Computed values

With rev-vdW-DF2, we obtain for the reaction 2 RhAl(s) + [RhCl3]2(g) → 4 Rh(s) + [AlCl3]2(g) (remark: this method missed its lab check, putting depositions too far uphill) a reaction energy from total electronic energies of -6.39 eV, a reaction Gibbs energy at 200 °C with all gaseous species at partial pressures of 1 bar of -6.21 eV, a reaction Gibbs energy at 300 °C with all gaseous species at partial pressures of 1 bar of -6.18 eV and a reaction Gibbs energy at 400 °C with all gaseous species at partial pressures of 1 bar of -6.15 eV.
With r2SCAN+rVV10//rev-vdW-DF2, we obtain for the reaction Ru(acac)3(g) + 3/2 BH3(g) → Ru(s) + 3/2 BH2OC(CH3)(CHC(CH3)(O))(g) + 3/2 Hacac(g) (Hacac: acetylacetone (enol), acac: acetylacetonate) (remark: this method missed its lab check, putting depositions too far uphill) a reaction energy from total electronic energies of -3.50 eV, a reaction Gibbs energy at 200 °C with all gaseous species at partial pressures of 1 bar of -3.87 eV, a reaction Gibbs energy at 300 °C with all gaseous species at partial pressures of 1 bar of -3.97 eV and a reaction Gibbs energy at 400 °C with all gaseous species at partial pressures of 1 bar of -4.07 eV.
With r2SCAN+rVV10//rev-vdW-DF2, we obtain for the reaction MoHCp(CO)3(g) + 1/4 CH3CH(CH3)OH(g) → Mo(s) + 1/4 CH3C(CH3)O(g) + 13/8 CH2CHCCH(g) + 3/2 CO2(g) (remark: this method missed its lab check, putting depositions too far uphill) a reaction energy from total electronic energies of 3.19 eV, a reaction Gibbs energy at 200 °C with all gaseous species at partial pressures of 1 bar of 1.47 eV, a reaction Gibbs energy at 300 °C with all gaseous species at partial pressures of 1 bar of 1.12 eV and a reaction Gibbs energy at 400 °C with all gaseous species at partial pressures of 1 bar of 0.78 eV.
With RPBE//rev-vdW-DF2, we obtain for the reaction Sc(MeCp)3(g) + 3 AlH3(N(CH3)3)(g) → Al3Sc(s) + 3 cyclo[C(CH2)CHCHCHCH](g) + 3 N(CH3)3(g) + 6 H2(g) (remark: this method missed its lab check, putting depositions too far uphill) a reaction energy from total electronic energies of 3.70 eV, a reaction Gibbs energy at 200 °C with all gaseous species at partial pressures of 1 bar of -1.89 eV, a reaction Gibbs energy at 300 °C with all gaseous species at partial pressures of 1 bar of -2.91 eV and a reaction Gibbs energy at 400 °C with all gaseous species at partial pressures of 1 bar of -3.94 eV.
Calculations on the reaction 4 PtSi(s) + PtF6(g) → 5/2 Pt2Si(s) + 3/2 SiF4(g) with rev-vdW-DF2 (remark: this method missed its lab check, putting depositions too far uphill) yield a reaction energy from total electronic energies of -15.88 eV, a reaction Gibbs energy at 200 °C with all gaseous species at partial pressures of 1 bar of -16.01 eV, a reaction Gibbs energy at 300 °C with all gaseous species at partial pressures of 1 bar of -16.05 eV and a reaction Gibbs energy at 400 °C with all gaseous species at partial pressures of 1 bar of -16.08 eV.
Calculations on the reaction Ni(acac)2(g) + 3/2 [Al(N(CH3)2)3]2(g) → NiAl(s) + 2 Al(N(CH3)2)2(acac)(g) + 5 CH3NCH2(g) + 5/2 H2(g) (acac: acetylacetonate) with RPBE//rev-vdW-DF2 (remark: this method missed its lab check, putting depositions too far uphill) yield a reaction energy from total electronic energies of 2.12 eV, a reaction Gibbs energy at 200 °C with all gaseous species at partial pressures of 1 bar of -4.34 eV, a reaction Gibbs energy at 300 °C with all gaseous species at partial pressures of 1 bar of -5.48 eV and a reaction Gibbs energy at 400 °C with all gaseous species at partial pressures of 1 bar of -6.62 eV.
With r2SCAN+rVV10//rev-vdW-DF2, we obtain for the reaction 3 Rh(C2H4)2Cp(g) + 4/3 Si3H8(g) → Rh3Si4(s) + 3 CpH(g) + 6 C2H4(g) + 23/6 H2(g) (remark: this method missed its lab check, putting depositions too far uphill) a reaction energy from total electronic energies of -4.70 eV, a reaction Gibbs energy at 200 °C with all gaseous species at partial pressures of 1 bar of -10.29 eV, a reaction Gibbs energy at 300 °C with all gaseous species at partial pressures of 1 bar of -11.38 eV and a reaction Gibbs energy at 400 °C with all gaseous species at partial pressures of 1 bar of -12.46 eV.
Calculations on the reaction 3 Mo(C6H6)2(g) + 2 SiH3Cl(g) → Mo3Si(s) + 6 C6H6(g) + SiCl2(g) + 3 H2(g) with optB88-vdW//rev-vdW-DF2 (remark: this method missed its lab check, putting depositions too far uphill) yield a reaction energy from total electronic energies of -4.66 eV, a reaction Gibbs energy at 200 °C with all gaseous species at partial pressures of 1 bar of -8.18 eV, a reaction Gibbs energy at 300 °C with all gaseous species at partial pressures of 1 bar of -8.88 eV and a reaction Gibbs energy at 400 °C with all gaseous species at partial pressures of 1 bar of -9.59 eV.
With optB88-vdW//rev-vdW-DF2, we obtain for the reaction Rh(C2H4)2Cp(g) + 15/2 H2(g) → Rh(s) + 2 C2H4(g) + 5 CH4(g) (remark: this method missed its lab check, putting depositions too far uphill) a reaction energy from total electronic energies of -5.73 eV, a reaction Gibbs energy at 200 °C with all gaseous species at partial pressures of 1 bar of -4.31 eV, a reaction Gibbs energy at 300 °C with all gaseous species at partial pressures of 1 bar of -4.23 eV and a reaction Gibbs energy at 400 °C with all gaseous species at partial pressures of 1 bar of -4.12 eV.
Calculations on the reaction Cu(hfac)(vtms)(g) + 7/3 [AlH(CH3)2]3(g) → CuAl2(s) + Al(hfac)(CH3)2(g) + 4 Al(CH3)3(g) + vtms(g) + 7/2 H2(g) (hfac: hexafluoroacetylacetonate, vtms: vinyltrimethylsilane, SiC5H12) with optB88-vdW//rev-vdW-DF2 (remark: this method missed its lab check, putting depositions too far uphill) yield a reaction energy from total electronic energies of 0.99 eV, a reaction Gibbs energy at 200 °C with all gaseous species at partial pressures of 1 bar of -3.50 eV, a reaction Gibbs energy at 300 °C with all gaseous species at partial pressures of 1 bar of -4.35 eV and a reaction Gibbs energy at 400 °C with all gaseous species at partial pressures of 1 bar of -5.20 eV.
With r2SCAN+rVV10//rev-vdW-DF2, we obtain for the reaction Mo(CO)₆(g) + 4 SiH₃Cl(g) → MoSi₂(s) + 2 SiCl₂(g) + 6 CO(g) + 6 H₂(g) (remark: this method missed its lab check, putting depositions too far uphill) a reaction energy from total electronic energies of 6.75 eV, a reaction Gibbs energy at 200 °C with all gaseous species at partial pressures of 1 bar of 0.60 eV, a reaction Gibbs energy at 300 °C with all gaseous species at partial pressures of 1 bar of -0.55 eV and a reaction Gibbs energy at 400 °C with all gaseous species at partial pressures of 1 bar of -1.70 eV.
Calculations on the reaction 2 Ni(tmeda)Cl2(g) + SiHCl3(g) + 3 H2(g) → Ni2Si(s) + 2 tmeda(g) + 7 HCl(g) (tmeda: tetramethylethylenediamine) with RPBE//rev-vdW-DF2 (remark: this method missed its lab check, putting depositions too far uphill) yield a reaction energy from total electronic energies of 1.23 eV, a reaction Gibbs energy at 200 °C with all gaseous species at partial pressures of 1 bar of -1.44 eV, a reaction Gibbs energy at 300 °C with all gaseous species at partial pressures of 1 bar of -1.95 eV and a reaction Gibbs energy at 400 °C with all gaseous species at partial pressures of 1 bar of -2.46 eV.